Simulation summary

Ni3Te2 (P21/m) by r2SCAN+rVV10 -> bulk modulus B 88 GPa
HoTlIn (Cmmm) by r2SCAN -> bulk modulus B 60 GPa
Cu2 S2 Se1 Sn1 (Cmc2_1) by r2SCAN -> bulk modulus B 69 GPa
Cu48Sn15Sb (Fmm2) by r2SCAN -> bulk modulus B 123 GPa
Zr-Nb-Pd compound ZrNbPd6 (P4/mmm) by r2SCAN -> bulk modulus B 194 GPa
Er1 Na1 P2 S6 (P-1) by r2SCAN+rVV10 -> bulk modulus B 34 GPa
sodium strontium manganese nitride Na3SrMnN3 (R-3) by r2SCAN -> bulk modulus B 60 GPa
Mn-Co-Al compound MnCoAl2 (P4/mmm) by r2SCAN -> bulk modulus B 118 GPa
I-Cu2MoS4 (I-42m) by r2SCAN+D4 -> bulk modulus B 31 GPa
barium ruthenium oxide Ba2RuO3 (Immm) by r2SCAN -> bulk modulus B 97 GPa
DyCd5 (Cmmm) by r2SCAN -> bulk modulus B 61 GPa
Pd-Au compound PdAu7 (Fm-3m) by r2SCAN+rVV10 -> bulk modulus B 171 GPa
K2Zn3S4 (Ibam) by r2SCAN+rVV10 -> bulk modulus B 36 GPa
S1 Se4 Zn5 (R3m) by r2SCAN+rVV10 -> bulk modulus B 70 GPa
niobium germanide NbGe (P2_13) by r2SCAN -> bulk modulus B 170 GPa
As1 Hf1 Se1 (Immm) by r2SCAN+rVV10 -> bulk modulus B 108 GPa